a Si dangling bond (backed by two O and one Si) near the interface of SiO2 on Si(001) (model 2), 0.9 Å into the amorphous SiO2 from interface 1, total charge 0, reaction: Si-H + H2S → Si-SH + H2 by HISS (remark: one path at one site in one model; not checked against measurements) => IS energy vs. isolated neutral passivated site + H2S(g) 0.16 eV, energy of the transition state with respect to a lone neutral passivated site and a free H2S molecule 2.13 eV, energy of the final state with respect to the neutral passivated site alone and a free H2S molecule 0.59 eV